Q: What does r2SCAN give for AgAuCaSc in No. 216?
A: The density of states at the Fermi energy including spin-orbit interaction is 0.61 per eV per atom.

Task: estimate the HSE06 result for zircon terbium vanadate (remark: 4f levels left out).
Answer: computed direct band gap 4.49 eV

Task: estimate the HSE06 result for CsPSr in No. 129.
Answer: computed bandgap energy 1.97 eV

Task: estimate the r2SCAN+rVV10 result for C3H2F3N3S in No. 14.
Answer: number of 3p electrons per sulfur atom in filled states 3.8, DOS-weighted average of E − E_VBM over occupied S 3p states -3.91 eV, number of 2p electrons per fluorine atom in filled states 5.1 and DOS-weighted average of E − E_VBM over occupied F 2p states -6.38 eV

Task: estimate the r2SCAN+rVV10 result for Y2SnP in R-3m.
Answer: nearest-neighbour Y–P distance 2.79 Å and nearest-neighbour Y–Sn distance 3.17 Å

Task: estimate the r2SCAN result for BaGaZn in No. 44.
Answer: mean atomic volume 26.3 Å3/atom

Q: What does r2SCAN give for Ag4HfZn5 in No. 123?
A: The G-modulus is 35.8 GPa, the elastic modulus is 96.9 GPa, the Poisson's coefficient ν is 0.35, the density is 9.75 g/cm3, the modulus of hydrostatic compression is 109 GPa and the universal anisotropy index A^U is 3.2.

Task: estimate the r2SCAN result for C3Co3Cr4Zr2 in No. 15.
Answer: net magnetization 0.77 μ_B/atom

Task: estimate the r2SCAN+U result for B2Ba2Fe2MgO18P4 in No. 2.
Answer: mean Fe spin moment together with the spin it induces in its surroundings 4 μB

Q: What does r2SCAN give for NiPTa2 in No. 11?
A: The density of states at the Fermi energy including spin-orbit interaction is 0.45 per eV per atom and the cohesive energy including spin-orbit coupling is 6.50 eV/atom.

Task: estimate the r2SCAN+rVV10 result for Ce2GeAt2 in P-3m1.
Answer: nearest-neighbour Ce–Ge distance 3.04 Å and nearest-neighbour Ce–At distance 3.35 Å

Task: estimate the r2SCAN result for In3IrSr in No. 74.
Answer: bare Drude plasma energy 2.11 eV, minimum unscreened ħω_p over polarizations 1.96 eV, lowest plasmon frequency 11.05 eV, solar absorptance α_s (opaque) 50 %, visible light transmission (VLT) through a 10 nm film 26 % and width of the hyperbolic region 0.00 eV

Task: estimate the r2SCAN result for O12Sb4Sn in No. 139.
Answer: E_hull 96 meV atom⁻¹, E_coh 4.20 eV/atom, density 6.11 g/cm3 and energy of formation including the spin-orbit interaction -1.388 eV/atom

Task: estimate the r2SCAN result for CsO6TaU in No. 74.
Answer: number of 5p electrons per cesium atom in filled states 6.0, DOS-weighted average of E − E_VBM over occupied Cs 5p states -6.62 eV, number of 6d electrons per uranium atom in filled states 1.7, DOS-weighted average of E − E_VBM over occupied U 6d states -3.32 eV, number of 5f electrons per uranium atom in filled states 2.4 and DOS-weighted average of E − E_VBM over occupied U 5f states -2.04 eV

Q: What does r2SCAN+U give for CrFe3Ni2O24P6 in No. 146?
A: The ratio of bulk modulus to shear modulus is 2.35, the speed of sound (longitudinal) is 7.94 km/s, the shear sound velocity is 4.14 km/s, the average sound velocity is 4.63 km/s, the Debye temp. is 605 K and the lower limit of lattice thermal conductivity is 1.7 W/(m·K).

Q: What does r2SCAN give for Cu2Ga3Sr in No. 191?
A: The mean Bader basin volume V_Bader of Sr is 18.1 Å^3, the mean Bader basin volume V_Bader of Cu is 15.5 Å^3 and the mean Bader basin volume V_Bader of Ga is 18.7 Å^3.